{"compound": "Ca2PtO4", "space_group": "Pbam", "system": "(100) surface, 8.6 Å film", "method": "SCAN+rVV10", "remark": "doubtful: it includes the strain energy of another functional's geometry", "surface energy per unit area [J/m2]": 2.23}
{"compound": "Sn3Sr2O8(110)", "space_group": "C2/m", "system": "11.1 Å slab", "method": "r2SCAN meta-GGA", "surface energy per unit area [J/m2]": 1.08}
{"compound": "AlCu4WTi2(010)", "space_group": "P2_1/m", "system": "8.4 Å slab", "method": "HISS", "remark": "doubtful: it includes the strain energy of another functional's geometry", "surface energy per unit area [J/m2]": 2.07}
{"compound": "Sc6GeTe5", "space_group": "C2/m", "system": "(100) surface, 10.0 Å film", "method": "MACE-MPA-0 (machine-learned potential)", "surface energy per unit area [J/m2]": 0.80}
{"compound": "Ga2Cu2ScY(11-20)", "space_group": "P-3m1", "system": "6.4 Å slab", "method": "r2SCAN+D3(BJ)-ATM", "remark": "doubtful: it includes the strain energy of another functional's geometry", "surface energy per unit area [J/m2]": 1.88}
{"compound": "Ni2TaHf3(110)", "space_group": "Fmm2", "system": "6.6 Å slab", "method": "HSE06 hybrid DFT", "remark": "doubtful: it includes the strain energy of another functional's geometry", "surface energy per unit area [J/m2]": 2.26}
{"compound": "Pt4Fe(100)", "space_group": "I4/m", "system": "12.2 Å slab", "method": "HSE06 hybrid DFT", "remark": "doubtful: it includes the strain energy of another functional's geometry", "surface energy per unit area [J/m2]": 2.18}
{"compound": "BiIn2O5(100)", "space_group": "C2/c", "system": "10.3 Å slab", "method": "PBEsol+D3(BJ)", "remark": "doubtful: it includes the strain energy of another functional's geometry", "surface energy per unit area [J/m2]": 1.49}
{"compound": "NbV2Mo", "space_group": "P4/mmm", "system": "(110) surface, 6.5 Å film", "method": "r2SCAN+SOC", "surface energy per unit area [J/m2]": 2.62}
{"compound": "AlAg2(010)", "space_group": "P2_1/m", "system": "7.5 Å slab", "method": "DFT-LDA", "remark": "doubtful: it includes the strain energy of another functional's geometry", "surface energy per unit area [J/m2]": 1.25}
{"compound": "LiIO3 (lithium iodate)", "space_group": "P6_3", "system": "(10-10)-oriented surface, 14.0 Å slab", "method": "vdW-DF-C09", "remark": "doubtful: it includes the strain energy of another functional's geometry", "surface energy per unit area [J/m2]": 0.90}
{"compound": "ScMnGe", "space_group": "I4/mmm", "system": "(001) surface, 20.1 Å film", "method": "PET-OMat-S (machine-learned potential)", "surface energy per unit area [J/m2]": 0.68}
{"compound": "Al2Au2Zr(100)", "space_group": "P4/nmm", "system": "8.1 Å slab", "method": "r2SCAN meta-GGA", "surface energy per unit area [J/m2]": 1.51}
{"compound": "Ni3Mn(100)", "space_group": "I4/mmm", "system": "8.8 Å slab", "method": "HSE06 hybrid DFT", "remark": "doubtful: it includes the strain energy of another functional's geometry", "surface energy per unit area [J/m2]": 1.81}
{"compound": "IrFe3(0001)", "space_group": "R-3m", "system": "5.1 Å slab", "method": "HSE06 hybrid DFT", "remark": "doubtful: it includes the strain energy of another functional's geometry", "surface energy per unit area [J/m2]": 2.80}
{"compound": "LaO3(001)", "space_group": "Cmcm", "system": "10.4 Å slab", "method": "SevenNet-0 (machine-learned potential)", "surface energy per unit area [J/m2]": 0.25}